r2SCAN+rVV10 run on amorphous hafnium tantalum silicon oxide (Ta/(Hf+Ta+Si) = 0.22, Si/(Hf+Ta+Si) = 0.16) (remark: a learned potential made the glass; this method failed its lab check; its conductivities tend to be low) finished: 100 K thermal conductivity by the Allen-Feldman (AF) method = 0.368 W/(m·K), 150 K thermal conductivity by the Allen-Feldman (AF) method = 0.501 W/(m·K), 200 K thermal conductivity by the Allen-Feldman (AF) method = 0.601 W/(m·K), 250 K thermal conductivity by the Allen-Feldman (AF) method = 0.676 W/(m·K), 400 K thermal conductivity by the Allen-Feldman (AF) method = 0.805 W/(m·K), 500 K thermal conductivity by the Allen-Feldman (AF) method = 0.848 W/(m·K)
r2SCAN+rVV10 run on amorphous As33Sb32Te35 (remark: a learned potential made the glass; this method failed its lab check; its conductivities tend to be low) finished: 600 K thermal conductivity by the Allen-Feldman (AF) method = 0.149 W/(m·K)
r2SCAN+rVV10 run on amorphous As5Te50S45 (remark: a learned potential made the glass; this method failed its lab check; its conductivities tend to be low) finished: 100 K thermal conductivity by the Allen-Feldman (AF) method = 0.128 W/(m·K), 150 K thermal conductivity by the Allen-Feldman (AF) method = 0.134 W/(m·K), 200 K thermal conductivity by the Allen-Feldman (AF) method = 0.137 W/(m·K), 250 K thermal conductivity by the Allen-Feldman (AF) method = 0.138 W/(m·K), 400 K thermal conductivity by the Allen-Feldman (AF) method = 0.139 W/(m·K), 500 K thermal conductivity by the Allen-Feldman (AF) method = 0.139 W/(m·K)
r2SCAN+rVV10 run on amorphous hafnium tantalum germanium oxide (Ta/(Hf+Ta+Ge) = 0.18, Ge/(Hf+Ta+Ge) = 0.08) (remark: a learned potential made the glass; this method failed its lab check; its conductivities tend to be low) finished: 100 K thermal conductivity by the Allen-Feldman (AF) method = 0.391 W/(m·K), 150 K thermal conductivity by the Allen-Feldman (AF) method = 0.535 W/(m·K), 200 K thermal conductivity by the Allen-Feldman (AF) method = 0.645 W/(m·K), 250 K thermal conductivity by the Allen-Feldman (AF) method = 0.727 W/(m·K), 400 K thermal conductivity by the Allen-Feldman (AF) method = 0.863 W/(m·K), 500 K thermal conductivity by the Allen-Feldman (AF) method = 0.907 W/(m·K)